First-principles data

## TiCr3O6 (R3)
PET-OMat-S (machine-learned potential) results
lowest zone-center optical phonon frequency (negative if imaginary): 126.1 cm-1